Calculated properties

* CsVSe3 (C2221), neutral Cs vacancy, 40-atom cell, from the pure elements: GGA-PBEsol defect formation enthalpy ΔH_f 3.1 eV
* (110) tetragonal Ru2NiAl2 surface (#107), 6.2 Å thin film: r²SCAN vacuum work function 4.9 eV
* (010) monoclinic Ti3VC2N2 surface (#8), 4.5 Å thin film: HISS near-Fermi-level density of states (DOS, window half-width ≈ 0.2 eV) 0.261 states/eV per atom
* GaAlSe3, neutral Al_{Ga} center in a sheet, periodic cell with 30 atoms: HSE (remark: doubtful) CBM depth below vacuum 4.3 eV
* trigonal SrCu2GeS4 (#154), neutral H_{i} center, pure-element reservoirs, 24-atom supercell: BEEF-vdW (remark: doubtful: it includes the strain energy of another functional's geometry) defect formation enthalpy ΔH_f 1.0 eV
* Hf2ZrTi3N6 (Cm): r2SCAN+rVV10 E_form -2.0 eV/atom
* InAl3N4 (R3m): SCAN (remark: doubtful: it includes the strain energy of another functional's geometry) E_form -1.2 eV/atom
* Sc2S2BrI, neutral V_{I} center in a sheet, periodic cell with 36 atoms: GGA-PBEsol (remark: doubtful) vacuum work function 4.5 eV
* orthorhombic CaYCuSTe2 (#63), Bi_{Te} center, substitution level 1/12: DD-RSH-CAM maximum local spin moment 0.214 Bohr magnetons
* tetragonal Nb4WCr3N4 (#99), neutral V_{Nb} center (site 2 of 4), pure-element reservoirs, 48-atom supercell: GGA-PBEsol defect formation enthalpy ΔH_f 3.5 eV
* (010) orthorhombic Ga2Al3As4Sb surface (#44), 4.1 Å thin film: GGA-PBEsol calculated bandgap 1.1 eV
* (100) tetragonal PtAgCu2 surface (#139), 8.0 Å thin film: HSE vacuum work function 4.7 eV
* NiAs-type AlAs, Sn_{Al} center, substitution level 1/18: GGA-PBEsol near-Fermi-level density of states (DOS, window half-width ≈ 0.4 eV) 0.221 states/eV per atom
* (001) monoclinic Pd5AuIn6 surface (#10), 7.0 Å thin film: r²SCAN calculated bandgap 0.0 eV
* Fe6CoGe (C2/m): PBEsol+DMFT maximum long-time d-shell magnetic moment in the paramagnetic phase 2.235 Bohr magnetons, highest instantaneous on-site magnetic moment of the d electrons 2.557 Bohr magnetons
* (110) monoclinic Rh3Cu7 surface (#12), 10.5 Å thin film: HSE near-Fermi-level density of states (DOS, window half-width ≈ 0.2 eV) 0.490 states/eV per atom